Relaxed structures from a DFT study of GaMe3 adsorbed on chlorinated α-Al2O3(0001), with 5.1 terminal Cl and 5.1 bridging OH per nm²

They can include metastable forms and reference structures, such as a clean host or a free molecule. Learned potentials proposed many of the starting structures, and made any amorphous part.

A slab (Al56C3Cl14GaH23O84), relaxed in r2SCAN+rVV10 with the first 49 atoms held:
181
Lattice="12.5758 0 0 -6.2879 10.891 0 0 0 33" pbc="T T F"
Cl 7.958 1.451 5
Cl 3.473 2.996 5
Cl -1.035 4.543 5
Cl 7.07 6.114 5
Cl 2.557 7.667 5
Cl -1.926 9.218 5
Cl 6.163 10.778 5.001
H 1.761 1.189 6.833
H 9.84 2.751 6.829
H 5.354 4.301 6.833
H 0.86 5.86 6.831
H -3.632 7.416 6.831
H 4.453 8.972 6.831
H -0.038 10.528 6.832
Al 7.937 1.525 7.087
Al 3.446 3.079 7.087
Al -1.046 4.635 7.087
Al 7.04 6.192 7.087
Al 2.547 7.748 7.087
Al -1.944 9.303 7.087
Al 6.141 10.86 7.087
O 1.212 1.088 7.631
O 9.296 2.645 7.631
O 4.805 4.2 7.631
O 0.312 5.756 7.629
O -4.177 7.312 7.631
O 3.905 8.868 7.629
O -0.585 10.424 7.63
O 10.987 0.624 7.8
O 3.785 1.535 7.829
O 6.496 2.179 7.801
O -0.706 3.09 7.828
O 2.005 3.735 7.8
O 7.378 4.646 7.828
O -2.487 5.291 7.801
O 2.886 6.202 7.827
O 5.598 6.847 7.8
O -1.605 7.758 7.828
O 1.106 8.403 7.801
O 6.479 9.314 7.828
O -3.385 9.959 7.801
O 1.988 10.87 7.827
Al 5.338 1.126 8.641
Al 0.847 2.682 8.64
Al 8.931 4.238 8.641
Al 4.44 5.794 8.639
Al -0.051 7.349 8.64
Al -4.543 8.906 8.641
Al 3.542 10.462 8.64
Al 2.734 0.522 8.988
Al 10.819 2.076 8.985
Al 6.327 3.632 8.987
Al 1.838 5.187 8.988
Al -2.655 6.743 8.986
Al 5.429 8.299 8.986
Al 0.937 9.856 8.985
O 4.305 0.081 9.88
O 6.744 0.546 9.911
O 9.609 0.964 9.919
O -0.182 1.636 9.877
O 2.258 2.107 9.919
O 5.117 2.52 9.926
O 7.902 3.188 9.877
O 10.341 3.657 9.913
O 0.63 4.077 9.927
O 3.407 4.747 9.884
O 5.846 5.214 9.911
O 8.714 5.632 9.919
O -1.079 6.299 9.882
O 1.356 6.768 9.913
O 4.218 7.186 9.924
O 7.002 7.857 9.877
O -3.135 8.326 9.911
O -0.272 8.743 9.921
O 2.51 9.413 9.878
O 4.949 9.879 9.908
O -4.764 10.3 9.923
Al 12.559 0.005 10.73
Al 8.071 1.557 10.735
Al -0.91 4.667 10.74
Al 7.173 6.225 10.732
Al 2.68 7.783 10.736
Al -1.81 9.34 10.731
Al 3.582 3.119 10.75
Al 5.402 1.034 11.244
Al 0.921 2.588 11.248
Al 9.005 4.138 11.242
Al 4.505 5.702 11.25
Al 0.018 7.247 11.244
Al -4.476 8.81 11.244
Al 3.61 10.361 11.242
O 7.467 4.736 12.043
O 8.358 0.071 12.053
O 11.222 0.482 12.056
O 1.092 0.955 12.098
O 3.867 1.631 12.072
O 6.734 2.044 12.066
O 9.175 2.508 12.103
O -0.618 3.183 12.059
O 2.239 3.604 12.096
O 4.676 4.066 12.099
O -2.245 5.154 12.068
O 0.193 5.621 12.122
O 2.96 6.289 12.067
O 5.833 6.714 12.071
O 8.276 7.177 12.093
O -1.521 7.847 12.053
O 1.337 8.266 12.067
O 3.779 8.732 12.102
O 6.56 9.396 12.06
O -3.149 9.826 12.067
O -0.713 10.294 12.096
Al 2.658 0.52 13.008
Al 10.75 2.06 13.002
Al 6.253 3.624 12.981
Al 1.763 5.181 13.03
Al -2.731 6.736 12.988
Al 5.35 8.287 13.021
Al 0.86 9.854 12.988
Al 8.142 1.465 13.337
Al -0.84 4.568 13.343
Al 7.251 6.132 13.326
Al 2.736 7.689 13.332
Al -1.752 9.249 13.324
Al 6.341 10.79 13.321
Al 3.651 3.04 13.365
O 6.092 5.063 14.14
O 8.801 5.713 14.145
O -0.198 8.844 14.141
O -4.686 10.386 14.148
O 6.98 0.413 14.178
O 9.69 1.045 14.158
O 2.499 1.977 14.209
O 5.21 2.607 14.156
O -2 3.519 14.181
O 0.71 4.153 14.191
O 1.574 6.65 14.206
O 4.277 7.278 14.151
O -2.899 8.188 14.17
O 5.185 9.751 14.185
O -0.33 1.499 14.284
O 2.371 9.286 14.335
O 7.782 3.052 14.361
O 3.33 4.638 14.414
O -1.21 6.16 14.37
O 6.885 7.703 14.376
O -2.112 10.832 14.361
Al 5.537 1.061 14.892
Al 1.032 2.587 14.906
Al 9.136 4.173 14.895
Al 4.707 5.769 14.909
Al 0.119 7.307 14.88
Al -4.343 8.841 14.892
Al 3.737 10.391 14.896
H 11.751 1.384 15.116
H 7.216 2.953 15.145
H -1.788 6.068 15.149
H 1.824 9.203 15.134
H 2.777 4.598 15.237
H 6.421 7.481 15.221
H -2.647 10.705 15.165
H 1.449 4.854 16.479
H 2.743 6.097 16.676
Cl 5.438 6.268 16.847
Cl 5.527 1.156 16.984
Cl 0.714 2.257 16.961
Cl 9.174 4.293 16.983
Cl -0.081 7.579 16.978
Cl -4.219 8.999 16.974
Cl 3.625 10.393 16.985
C 2.253 5.227 17.113
H 2.971 4.441 17.36
H -0.784 4.522 18.647
Ga 1.359 5.919 18.765
H 2.81 8.019 18.946
C -0.18 4.938 19.454
C 2.275 7.393 19.661
H 0.166 4.102 20.067
H -0.811 5.571 20.079
H 1.583 8.018 20.226
H 3.012 6.994 20.364

A slab (Al56C3Cl14GaH23O84), relaxed in r2SCAN+rVV10 with the first 49 atoms held:
181
Lattice="12.5758 0 0 -6.2879 10.891 0 0 0 33" pbc="T T F"
Cl 7.958 1.451 5
Cl 3.473 2.996 5
Cl -1.035 4.543 5
Cl 7.07 6.114 5
Cl 2.557 7.667 5
Cl -1.926 9.218 5
Cl 6.163 10.778 5.001
H 1.761 1.189 6.833
H 9.84 2.751 6.829
H 5.354 4.301 6.833
H 0.86 5.86 6.831
H -3.632 7.416 6.831
H 4.453 8.972 6.831
H -0.038 10.528 6.832
Al 7.937 1.525 7.087
Al 3.446 3.079 7.087
Al -1.046 4.635 7.087
Al 7.04 6.192 7.087
Al 2.547 7.748 7.087
Al -1.944 9.303 7.087
Al 6.141 10.86 7.087
O 1.212 1.088 7.631
O 9.296 2.645 7.631
O 4.805 4.2 7.631
O 0.312 5.756 7.629
O -4.177 7.312 7.631
O 3.905 8.868 7.629
O -0.585 10.424 7.63
O 10.987 0.624 7.8
O 3.785 1.535 7.829
O 6.496 2.179 7.801
O -0.706 3.09 7.828
O 2.005 3.735 7.8
O 7.378 4.646 7.828
O -2.487 5.291 7.801
O 2.886 6.202 7.827
O 5.598 6.847 7.8
O -1.605 7.758 7.828
O 1.106 8.403 7.801
O 6.479 9.314 7.828
O -3.385 9.959 7.801
O 1.988 10.87 7.827
Al 5.338 1.126 8.641
Al 0.847 2.682 8.64
Al 8.931 4.238 8.641
Al 4.44 5.794 8.639
Al -0.051 7.349 8.64
Al -4.543 8.906 8.641
Al 3.542 10.462 8.64
Al 2.735 0.522 8.988
Al 10.818 2.076 8.984
Al 6.327 3.632 8.987
Al 1.838 5.187 8.988
Al -2.654 6.743 8.986
Al 5.429 8.299 8.985
Al 0.937 9.856 8.985
O 4.305 0.081 9.882
O 6.744 0.546 9.911
O 9.608 0.964 9.919
O -0.182 1.636 9.877
O 2.258 2.107 9.92
O 5.117 2.519 9.927
O 7.902 3.189 9.877
O 10.342 3.657 9.914
O 0.631 4.076 9.928
O 3.407 4.746 9.883
O 5.846 5.214 9.911
O 8.714 5.632 9.92
O -1.079 6.299 9.883
O 1.355 6.768 9.913
O 4.218 7.186 9.922
O 7.003 7.857 9.877
O -3.134 8.327 9.912
O -0.272 8.743 9.921
O 2.509 9.414 9.877
O 4.948 9.879 9.905
O -4.764 10.3 9.922
Al 12.559 0.004 10.726
Al 8.07 1.558 10.734
Al 3.583 3.119 10.75
Al -0.909 4.667 10.742
Al 7.173 6.225 10.732
Al 2.68 7.783 10.734
Al -1.809 9.339 10.734
Al 5.402 1.033 11.246
Al 0.921 2.588 11.248
Al 9.005 4.14 11.242
Al 4.506 5.702 11.248
Al 0.019 7.247 11.247
Al -4.473 8.809 11.244
Al 3.608 10.362 11.24
O 7.468 4.737 12.044
O 8.357 0.07 12.055
O 11.221 0.482 12.05
O 1.094 0.956 12.099
O 3.866 1.631 12.076
O 6.732 2.044 12.067
O 9.174 2.509 12.102
O -0.617 3.184 12.061
O 2.238 3.603 12.101
O 4.676 4.066 12.098
O -2.245 5.154 12.07
O 0.194 5.618 12.124
O 2.961 6.289 12.06
O 5.835 6.715 12.068
O 8.278 7.177 12.095
O -1.52 7.847 12.055
O 1.338 8.267 12.067
O 3.779 8.735 12.096
O 6.561 9.397 12.056
O -3.149 9.826 12.069
O -0.712 10.293 12.1
Al 2.659 0.518 13.011
Al 10.747 2.062 12.995
Al 6.255 3.625 12.983
Al 1.766 5.182 13.033
Al -2.728 6.737 12.994
Al 5.349 8.29 13.013
Al 0.86 9.851 12.997
Al 8.14 1.463 13.336
Al -0.84 4.572 13.347
Al 7.253 6.135 13.327
Al 2.737 7.689 13.326
Al -1.748 9.246 13.329
Al 6.339 10.79 13.315
Al 3.651 3.041 13.363
O 6.094 5.066 14.143
O 8.802 5.714 14.149
O 4.28 7.283 14.137
O -0.197 8.838 14.147
O -4.69 10.391 14.149
O 6.979 0.415 14.184
O 9.69 1.045 14.154
O 2.498 1.983 14.224
O 5.208 2.609 14.158
O -2 3.52 14.183
O 0.706 4.152 14.209
O 1.583 6.643 14.195
O -2.902 8.19 14.172
O 5.183 9.753 14.18
O -0.338 1.5 14.27
O 2.372 9.282 14.34
O 7.779 3.053 14.353
O 3.331 4.647 14.401
O -1.208 6.167 14.367
O 6.884 7.706 14.376
O -2.114 10.832 14.361
Al 5.534 1.063 14.893
Al 1.02 2.58 14.901
Al 9.133 4.172 14.894
Al 4.705 5.778 14.896
Al 0.137 7.303 14.896
Al -4.345 8.845 14.892
Al 3.736 10.39 14.895
H 11.725 1.382 15.091
H 7.218 2.954 15.142
H 1.835 9.179 15.145
H 2.804 4.565 15.237
H -1.774 6.073 15.153
H 6.411 7.493 15.218
H -2.641 10.698 15.17
H 1.572 4.853 16.498
Cl 5.383 6.296 16.843
Cl 0.615 2.098 16.948
Cl 5.492 1.168 16.985
H 3.124 3.991 16.971
Cl 9.132 4.26 16.984
Cl 0.095 7.456 16.985
Cl -4.22 9.014 16.974
Cl 3.648 10.416 16.984
C 2.364 4.733 17.244
H 2.83 5.701 17.416
H -0.899 4.886 18.502
Ga 1.466 3.966 18.857
H 3.192 2.125 19.274
C -0.281 4.665 19.373
C 2.547 2.729 19.914
H -0.154 5.598 19.928
H -0.817 3.964 20.015
H 1.931 2.064 20.52
H 3.192 3.293 20.593

A slab (Al56C3Cl14GaH23O84), relaxed in r2SCAN+rVV10 with the first 49 atoms held:
181
Lattice="12.5758 0 0 -6.2879 10.891 0 0 0 33" pbc="T T F"
Cl 7.958 1.451 5
Cl 3.473 2.996 5
Cl -1.035 4.543 5
Cl 7.07 6.114 5
Cl 2.557 7.667 5
Cl -1.926 9.218 5
Cl 6.163 10.778 5.001
H 1.761 1.189 6.833
H 9.84 2.751 6.829
H 5.354 4.301 6.833
H 0.86 5.86 6.831
H -3.632 7.416 6.831
H 4.453 8.972 6.831
H -0.038 10.528 6.832
Al 7.937 1.525 7.087
Al 3.446 3.079 7.087
Al -1.046 4.635 7.087
Al 7.04 6.192 7.087
Al 2.547 7.748 7.087
Al -1.944 9.303 7.087
Al 6.141 10.86 7.087
O 1.212 1.088 7.631
O 9.296 2.645 7.631
O 4.805 4.2 7.631
O 0.312 5.756 7.629
O -4.177 7.312 7.631
O 3.905 8.868 7.629
O -0.585 10.424 7.63
O 10.987 0.624 7.8
O 3.785 1.535 7.829
O 6.496 2.179 7.801
O -0.706 3.09 7.828
O 2.005 3.735 7.8
O 7.378 4.646 7.828
O -2.487 5.291 7.801
O 2.886 6.202 7.827
O 5.598 6.847 7.8
O -1.605 7.758 7.828
O 1.106 8.403 7.801
O 6.479 9.314 7.828
O -3.385 9.959 7.801
O 1.988 10.87 7.827
Al 5.338 1.126 8.641
Al 0.847 2.682 8.64
Al 8.931 4.238 8.641
Al 4.44 5.794 8.639
Al -0.051 7.349 8.64
Al -4.543 8.906 8.641
Al 3.542 10.462 8.64
Al 2.736 0.519 8.988
Al 10.819 2.076 8.984
Al 6.327 3.632 8.985
Al 1.836 5.189 8.987
Al -2.656 6.744 8.985
Al 5.429 8.299 8.986
Al 0.938 9.855 8.988
O 4.311 0.076 9.884
O 6.746 0.544 9.914
O 9.608 0.963 9.924
O -0.184 1.633 9.878
O 2.255 2.103 9.912
O 5.118 2.52 9.922
O 7.899 3.19 9.879
O 10.338 3.655 9.907
O 0.626 4.076 9.921
O 3.407 4.748 9.88
O 5.846 5.214 9.91
O 8.71 5.631 9.92
O -1.081 6.304 9.877
O 1.36 6.774 9.918
O 4.218 7.188 9.925
O 7.004 7.857 9.877
O -3.133 8.324 9.914
O -0.268 8.744 9.928
O 2.509 9.414 9.883
O 4.948 9.881 9.911
O -4.76 10.3 9.92
Al 12.563 0.002 10.732
Al 8.069 1.56 10.735
Al 3.58 3.116 10.734
Al -0.915 4.672 10.728
Al 7.173 6.226 10.734
Al 2.683 7.786 10.747
Al -1.808 9.334 10.744
Al 5.407 1.024 11.247
Al 0.916 2.587 11.243
Al 8.998 4.139 11.241
Al 4.504 5.7 11.244
Al 0.022 7.255 11.248
Al -4.468 8.807 11.244
Al 3.607 10.369 11.247
O 6.568 9.404 12.046
O 8.353 0.066 12.067
O 11.223 0.49 12.071
O 1.091 0.954 12.096
O 3.869 1.624 12.055
O 6.729 2.043 12.067
O 9.169 2.51 12.1
O -0.624 3.174 12.057
O 2.24 3.603 12.069
O 4.677 4.071 12.098
O 7.458 4.737 12.054
O -2.253 5.149 12.051
O 0.196 5.621 12.095
O 2.968 6.298 12.071
O 5.834 6.712 12.066
O 8.277 7.176 12.103
O -1.515 7.853 12.062
O 1.341 8.272 12.095
O 3.779 8.735 12.1
O -3.144 9.822 12.07
O -0.705 10.288 12.124
Al 2.663 0.512 12.996
Al 10.74 2.069 13.01
Al 6.249 3.629 12.995
Al 1.759 5.188 13.009
Al -2.724 6.728 13.004
Al 5.357 8.29 12.984
Al 0.864 9.849 13.029
Al 8.126 1.468 13.33
Al 3.641 3.024 13.329
Al -0.846 4.57 13.317
Al 7.243 6.131 13.335
Al -6.221 10.801 13.325
Al 2.75 7.703 13.357
Al -1.735 9.237 13.351
O 5.194 2.615 14.143
O 5.198 9.735 14.149
O 6.973 0.423 14.2
O 9.672 1.059 14.151
O 2.489 1.968 14.174
O -2.002 3.528 14.18
O 0.702 4.167 14.15
O 6.08 5.083 14.181
O 8.789 5.713 14.155
O 1.597 6.65 14.215
O 4.308 7.278 14.155
O -2.9 8.191 14.185
O -0.185 8.822 14.206
O -4.676 10.384 14.15
O 7.763 3.061 14.339
O -1.235 6.17 14.262
O -0.306 1.488 14.365
O 3.278 4.612 14.361
O 6.88 7.721 14.353
O 2.426 9.304 14.402
O -2.108 10.834 14.364
Al 5.522 1.081 14.897
Al 1.046 2.622 14.892
Al 9.129 4.171 14.896
Al 4.638 5.733 14.893
Al 0.124 7.251 14.917
Al -4.341 8.841 14.897
Al 3.796 10.43 14.882
H 7.223 2.964 15.143
H -1.71 6.046 15.106
H 6.326 7.616 15.146
H 11.783 1.31 15.199
H 2.74 4.492 15.164
H 1.869 9.22 15.214
H -2.667 10.737 15.155
H 1.467 10.408 16.556
Cl -0.276 6.786 16.938
Cl 4.442 10.876 16.877
Cl 5.431 1.258 16.983
Cl 1.107 2.733 16.979
Cl 9.037 4.181 16.985
Cl 4.613 5.847 16.984
H 2.039 8.705 16.951
Cl -4.356 8.935 16.986
C 1.498 9.598 17.29
H 0.469 9.32 17.51
H 8.08 1.864 18.636
Ga 2.487 10.298 18.874
H 4.045 8.285 19.163
C 8.373 1.222 19.466
C 3.61 9.023 19.839
H 9.223 1.674 19.979
H 7.537 1.195 20.171
H 4.414 9.52 20.382
H 3.003 8.482 20.57

A slab (Al56C3Cl14GaH23O84), relaxed in r2SCAN+rVV10 with the first 49 atoms held:
181
Lattice="12.5758 0 0 -6.2879 10.891 0 0 0 33" pbc="T T F"
Cl 7.958 1.451 5
Cl 3.473 2.996 5
Cl -1.035 4.543 5
Cl 7.07 6.114 5
Cl 2.557 7.667 5
Cl -1.926 9.218 5
Cl 6.163 10.778 5.001
H 1.761 1.189 6.833
H 9.84 2.751 6.829
H 5.354 4.301 6.833
H 0.86 5.86 6.831
H -3.632 7.416 6.831
H 4.453 8.972 6.831
H -0.038 10.528 6.832
Al 7.937 1.525 7.087
Al 3.446 3.079 7.087
Al -1.046 4.635 7.087
Al 7.04 6.192 7.087
Al 2.547 7.748 7.087
Al -1.944 9.303 7.087
Al 6.141 10.86 7.087
O 1.212 1.088 7.631
O 9.296 2.645 7.631
O 4.805 4.2 7.631
O 0.312 5.756 7.629
O -4.177 7.312 7.631
O 3.905 8.868 7.629
O -0.585 10.424 7.63
O 10.987 0.624 7.8
O 3.785 1.535 7.829
O 6.496 2.179 7.801
O -0.706 3.09 7.828
O 2.005 3.735 7.8
O 7.378 4.646 7.828
O -2.487 5.291 7.801
O 2.886 6.202 7.827
O 5.598 6.847 7.8
O -1.605 7.758 7.828
O 1.106 8.403 7.801
O 6.479 9.314 7.828
O -3.385 9.959 7.801
O 1.988 10.87 7.827
Al 5.338 1.126 8.641
Al 0.847 2.682 8.64
Al 8.931 4.238 8.641
Al 4.44 5.794 8.639
Al -0.051 7.349 8.64
Al -4.543 8.906 8.641
Al 3.542 10.462 8.64
Al 2.735 0.52 8.987
Al 10.819 2.076 8.985
Al 6.327 3.632 8.987
Al 1.837 5.188 8.985
Al -2.655 6.744 8.986
Al 5.429 8.3 8.986
Al 0.938 9.856 8.986
O 4.307 0.079 9.881
O 6.745 0.546 9.912
O 9.609 0.965 9.921
O -0.184 1.635 9.878
O 2.255 2.102 9.913
O 5.118 2.52 9.924
O 7.9 3.191 9.88
O 10.339 3.659 9.912
O 0.627 4.076 9.923
O 3.41 4.746 9.879
O 5.848 5.214 9.913
O 8.711 5.632 9.924
O -1.083 6.302 9.88
O 1.356 6.768 9.91
O 4.22 7.187 9.921
O 7.003 7.858 9.88
O -3.135 8.326 9.914
O -0.272 8.743 9.923
O 2.511 9.414 9.878
O 4.949 9.881 9.91
O -4.763 10.3 9.923
Al 12.561 0.003 10.735
Al 8.071 1.559 10.736
Al 3.58 3.116 10.737
Al -0.912 4.671 10.736
Al 7.172 6.227 10.738
Al 2.681 7.782 10.734
Al -1.81 9.339 10.737
Al 5.408 1.03 11.246
Al 0.916 2.585 11.243
Al 9 4.142 11.244
Al 4.51 5.698 11.245
Al 0.017 7.253 11.243
Al -4.474 8.809 11.245
Al 3.611 10.363 11.244
O 8.36 0.07 12.054
O 11.223 0.487 12.063
O 1.087 0.955 12.102
O 3.867 1.624 12.062
O 6.732 2.044 12.07
O 9.172 2.512 12.101
O -0.623 3.182 12.057
O 2.24 3.599 12.071
O 4.68 4.066 12.104
O 7.462 4.737 12.06
O -2.251 5.157 12.072
O 0.189 5.622 12.104
O 2.969 6.291 12.056
O 5.834 6.712 12.07
O 8.274 7.178 12.106
O -1.522 7.848 12.06
O 1.341 8.266 12.065
O 3.782 8.732 12.097
O 6.563 9.403 12.057
O -3.149 9.823 12.071
O -0.709 10.29 12.104
Al 2.656 0.514 13
Al 10.743 2.066 12.996
Al 6.253 3.624 13.001
Al 1.763 5.181 12.998
Al -2.731 6.738 13.002
Al 5.351 8.296 13.005
Al 0.868 9.846 13
Al 8.146 1.46 13.336
Al 3.648 3.02 13.337
Al -0.842 4.576 13.336
Al 7.241 6.132 13.338
Al 2.75 7.69 13.333
Al -1.742 9.244 13.337
Al 6.337 10.795 13.333
O 6.985 0.412 14.181
O 9.696 1.053 14.155
O 2.491 1.97 14.189
O 5.199 2.607 14.158
O -1.997 3.525 14.182
O 0.711 4.164 14.16
O 6.084 5.079 14.184
O 8.794 5.718 14.162
O 1.594 6.635 14.179
O 4.3 7.274 14.153
O -2.9 8.194 14.186
O -0.191 8.83 14.155
O 5.183 9.749 14.183
O -4.683 10.389 14.153
O -0.315 1.503 14.336
O 2.379 9.28 14.335
O 7.771 3.055 14.352
O 3.284 4.613 14.354
O -1.206 6.169 14.363
O 6.876 7.721 14.358
O -2.106 10.835 14.363
Al 5.544 1.063 14.894
Al 1.042 2.615 14.894
Al 9.133 4.17 14.893
Al 4.643 5.734 14.899
Al 0.155 7.289 14.895
Al -4.345 8.846 14.899
Al 3.744 10.401 14.942
H 11.7 1.41 15.124
H 1.827 9.17 15.128
H 7.226 2.95 15.152
H 2.733 4.515 15.15
H -1.758 6.063 15.157
H 6.336 7.611 15.161
H -2.654 10.726 15.16
C 3.679 10.454 16.875
Cl 5.579 1.144 16.986
Cl 0.955 2.644 16.985
Cl 9.118 4.204 16.986
Cl 4.625 5.839 16.983
Cl 0.18 7.394 16.985
Cl -4.38 8.94 16.986
H 2.729 10.876 17.222
H 10.775 0.19 17.269
H 3.807 9.451 17.298
H 1.483 9.254 19.219
H 12.033 0.908 19.492
H 10.578 1.936 19.489
H 7.482 0.076 19.607
Cl 4.828 8.521 19.839
Ga 3.672 10.373 19.824
C 1.754 10.074 19.885
C 11.062 1.076 19.956
H 1.466 9.787 20.898
H 11.232 1.314 21.009

The free adsorbate (C3GaH9), relaxed in r2SCAN+rVV10:
13
C3GaH9
Ga -0.034 0.036 -0.017
C 0.799 -0.639 -1.658
H 1.548 -1.391 -1.393
H 1.315 0.147 -2.211
H 0.078 -1.123 -2.318
C -1.622 -0.862 0.703
H -2.288 -1.199 -0.092
H -2.184 -0.232 1.393
H -1.309 -1.754 1.254
C 0.786 1.539 0.937
H 1.601 1.162 1.563
H 1.225 2.264 0.249
H 0.083 2.053 1.592
